Calculated properties

Within hybrid DFT (HSE06), the Ti-Y pair (Ti(Hf)–Y(Zr)) in ordered Hf0.5Zr0.5O2 (No. 7) (polar orthorhombic phase, Hf and Zr in alternate (001) planes, charge 0, spin 1/2, about C1 symmetry, nucleus: Y with 8 O at 2.16 to 3.02 Å, part of the defect, 2.38 Å from the atom with the most spin) (remark: a lower, rearranged state exists) is found to have a site spin magnetisation (Voronoi-cell integration) of -0.001 electrons and a d contribution to the site's PAW-sphere spin magnetisation of -0.002 electrons.
Pt incorporated on the In sublattice (Pt(In)) in zincblende indium phosphide (charge +1, spin 1, about Cs symmetry, nucleus: In with 4 P at 2.55 to 2.61 Å, 4.17 Å from the atom with the most spin) was studied in hybrid DFT (HSE06) (remark: the ground state is unsure), where its site spin magnetisation (Voronoi-cell integration) equals 0.025 electrons, its atomic s spin population ρs (PAW sphere) equals 0.005 electrons, its l = 1 component of the spin population in the atom's PAW sphere equals 0.020 electrons and its d contribution to the site's PAW-sphere spin magnetisation equals 0.005 electrons.
Within r2SCAN on HSE06 geometries, the P-vacancy pair (P(Si)–V(Hf)) in HfSiO4 (hafnium silicate) (No. 141) (charge 0, spin 1/2, about C1 symmetry, nucleus: O with 1 Si at 1.63 Å and 2 Hf at 2.10 to 2.33 Å, 2.76 Å from the atom with the most spin) (remark: this charge is never the stable one) is found to have a site spin magnetisation (Voronoi-cell integration) of 0.039 electrons.
A vacancy of O next to a vacancy of O in ZrSiO4 (I41/amd) (charge +1, spin 1/2, about C2v symmetry, nucleus: Si with 2 O at 1.65 Å, with the most spin) was studied in DD-PBE0 on HSE06 geometries, where its site spin magnetisation (Voronoi-cell integration) equals 0.361 electrons.